Computed values

At the MACE-MPA-0 (machine-learned potential) level, NiCu$_4$Al$_2$(11-20) (No. 160) (4.0 Å thick layer) shows a surface energy of 1.36 J/m2. According to r2SCAN+SOC, SrZn$_2$F$_6$(010) (No. 12) (6.0 Å thick layer) has a surface energy of 0.52 J/m2. At the vdW-DF-C09 level, D03 V$_3$Al(110) (8.5 Å thick layer) (remark: doubtful: it includes the strain energy of another functional's geometry) shows a surface energy of 2.70 J/m2. According to SevenNet-l3i5 (machine-learned potential), the (001) surface of rubidium pentafluoroantimonate(III) (Rb$_2$SbF$_5$) (No. 63) (16.9 Å thick layer) has a surface energy of 0.25 J/m2. According to PET-OMat-S (machine-learned potential), La$_3$RuIn(10-10) (No. 194) (6.5 Å thick layer) has a surface energy of 0.44 J/m2. At the MACE-MPA-0+D3(BJ) (machine-learned potential) level, CdGa$_4$Sb$_4$S(11-20) (No. 160) (4.3 Å thick layer) shows a surface energy of 0.54 J/m2. According to PET-OMat-S (machine-learned potential), Co$_2$Al$_3$(001) (No. 139) (14.1 Å thick layer) has a surface energy of 1.21 J/m2. At the r2SCAN level, MnCo$_3$Al$_4$(110) (No. 123) (8.0 Å thick layer) (remark: doubtful: it includes the strain energy of another functional's geometry) shows a surface energy of 2.23 J/m2. At the PET-OMat-S (machine-learned potential) level, Hf$_8$Al(001) (No. 139) (4.3 Å thick layer) shows a surface energy of 1.37 J/m2. According to MACE-MPA-0 (machine-learned potential), the (101) surface of Ti2Ge (I4/mcm) (11.7 Å film) has a surface energy of 1.67 J/m2. According to PBEsol, the (001) surface of TaW6 (I4/mmm) (11.1 Å film) has a surface energy of 4.57 J/m2. At the mBEEF level, ScHf$_2$N$_3$(11-20) (No. 164) (9.5 Å thick layer) (remark: doubtful: it includes the strain energy of another functional's geometry) shows a surface energy of 2.79 J/m2. According to r2SCAN, the (110) surface of MoIr2Al (P4/mmm) (8.0 Å film) has a surface energy of 2.96 J/m2. According to mBEEF, La$_5$SnTe$_4$(100) (No. 87) (10.2 Å thick layer) (remark: doubtful: it includes the strain energy of another functional's geometry) has a surface energy of 0.64 J/m2. According to r2SCAN, NiAu(001) (No. 129) (13.9 Å thick layer) has a surface energy of 0.96 J/m2. According to PET-OMat-S (machine-learned potential), the (100) surface of In2MnTeO8 (Cmmm) (9.9 Å film) has a surface energy of 1.36 J/m2. According to PBEsol, IrAg$_2$CuAl$_4$(11-20) (No. 156) (6.3 Å thick layer) (remark: doubtful: the cells may differ in a second way, such as a distortion that only some of them made, so their differences needn't come from the stated change) has a surface energy of 1.42 J/m2. According to r2SCAN, La$_4$Zn$_2$O(001) (No. 139) (14.6 Å thick layer) has a surface energy of 0.77 J/m2. According to r2SCAN+rVV10, the (110) surface of scandium orthoniobate (ScNbO$_4$) (No. 12) (11.1 Å thick layer) has a surface energy of 0.92 J/m2. At the SG4 level, the (010) surface of Cs2SrSn2Se4 (C2/m) (8.5 Å film) (remark: doubtful: the cells may differ in a second way, such as a distortion that only some of them made, so their differences needn't come from the stated change) shows a surface energy of 0.29 J/m2. According to PBEsol, the (101) surface of Mg2NbPd3 (P4/mmm) (5.6 Å film) has a surface energy of 1.79 J/m2. According to HSE06, GdPt$_2$In(10-10) (No. 194) (7.9 Å thick layer) (remark: doubtful: it includes the strain energy of another functional's geometry) has a surface energy of 1.60 J/m2. According to MS1, the (010) surface of Pb2Sn2SeTe3 (C2/m) (11.1 Å film) (remark: doubtful: it includes the strain energy of another functional's geometry) has a surface energy of 0.35 J/m2. At the r2SCAN level, the (11-20) surface of ZrMo2SiC4 (P3m1) (3.4 Å film) shows a surface energy of 1.96 J/m2. At the PBEsol level, Sc$_2$InN$_3$(100) (No. 129) (8.0 Å thick layer) shows a surface energy of 2.53 J/m2. According to PET-OMat-S (machine-learned potential), IrNi$_5$(010) (No. 8) (5.1 Å thick layer) has a surface energy of 2.44 J/m2. According to AM05, Sr$_3$SeTe$_2$(001) (No. 71) (13.8 Å thick layer) (remark: doubtful: it includes the strain energy of another functional's geometry) has a surface energy of 0.58 J/m2. According to PBEsol, HT-TiPtGe(001) (15.0 Å thick layer) has a surface energy of 2.19 J/m2. At the HSE06 level, TiVCrMn(110) (No. 99) (4.1 Å thick layer) (remark: doubtful: it includes the strain energy of another functional's geometry) shows a surface energy of 2.88 J/m2. At the HSE06 level, YPdGe$_2$(001) (No. 63) (6.4 Å thick layer) (remark: doubtful: it includes the strain energy of another functional's geometry) shows a surface energy of 1.08 J/m2. At the optB88-vdW level, K$_2$Pd$_3$Te$_4$(001) (No. 69) (6.7 Å thick layer) shows a surface energy of 0.20 J/m2. At the HSE06 level, Ti$_3$TaW$_4$(100) (No. 35) (6.3 Å thick layer) (remark: doubtful: it includes the strain energy of another functional's geometry) shows a surface energy of 3.09 J/m2.